DFT results

formula; case; theory; remark; log10 of the zero-point-corrected reverse rate per second (at 125 °C); log10 of the zero-point-corrected reverse rate per second (at 400 °C)
a Ga dangling bond (backed by two As and one O) near the interface of Al2O3 on cation-terminated In0.5Ga0.5As(001); 0.5 Å into the In0.5Ga0.5As from interface 2, the lower cation-terminated (001) face of In0.5Ga0.5As against Al2O3, total charge 0, reaction: Ga-H + H′2 → Ga-H′ + HH′; HSE06 + transition-state theory with a kT/h prefactor; "one path at one site in one model; not checked against measurements"; 3.9; 7.8
a Si dangling bond (backed by two N and one O) near the interface of Si4O5N2 on Si(001); 1.9 Å into the amorphous Si4O5N2 from interface 1, total charge 0, reaction: Si-H + NH3 → Si-NH2 + H2; RPBE + transition-state theory with a kT/h prefactor; "one path at one site in one model; a route with other bond changes is lower; an end point may not be fully relaxed; more than one step, with one saddle converged; not checked against measurements"; -20.4; -6.6
O dangling bond (backed by one Si) near the interface of SiO2 on Si0.75Ge0.25(001) strained to Si; 5.3 Å into the amorphous SiO2 from interface 1, total charge 0, reaction: O-H + H′2 → O-H′ + HH′; HISS + transition-state theory with a kT/h prefactor; "one path at one site in one model; the products have a lower arrangement; the same calculation in HSE06 missed its lab check"; -25.9; -9.8
regular O atom near the amorphous Al2O3/bixbyite In2O3(001) interface; 0.1 Å into the amorphous Al2O3 from interface 1, total charge +1, reaction: O-H → H on another O, sought towards the channel's middle; r2SCAN + transition-state theory with a kT/h prefactor; "one path at one site in one model; not checked against measurements"; 5.1; 8.5
a C dangling bond (backed by three Si) near the interface of Al2O3 on 4H-SiC(0001); 1.0 Å into the 4H-SiC from interface 2, the C face, (000-1), of 4H-SiC against Al2O3, total charge 0, reaction: C-H → bare C + H in a nearby bond; RPBE + transition-state theory with a kT/h prefactor; "one path at one site in one model; the products have a lower arrangement; the same calculation in HSE06 missed its lab check"; -1.2; 4.8
near-interface trivalent silicon (two Si back bonds, one O back bond), HfO2/SiO2 bilayer on Si(001); 0.5 Å into the Si from interface 4, the lower (001) face of Si against SiO2, total charge 0, reaction: Si-H + H2S → Si-SH + H2; HSE06 + transition-state theory with a kT/h prefactor; "one path at one site in one model; the products have a lower arrangement; not checked against measurements"; -1.0; 4.9
ordinary oxygen site in the vicinity of the interface of amorphous SiO2 on amorphous InGaZnO4, model #2; 3.4 Å into the amorphous InGaZnO4 from interface 2, total charge +1, reaction: O-H → H on another O, sought towards the channel's middle; HSE06 + transition-state theory with a kT/h prefactor; "one path at one site in one model; an end point may not be fully relaxed; the products have a lower arrangement; not checked against measurements"; 1.7; 6.5
ordinary Si-Si bond near the interface between SiO2 and Si(001) (model 3); 1.6 Å into the Si from interface 1, total charge 0, reaction: Si-Si + H2 → Si-H + H-Si; r2SCAN+rVV10 + transition-state theory with a kT/h prefactor; "one path at one site in one model; not checked against measurements"; -5.5; 2.2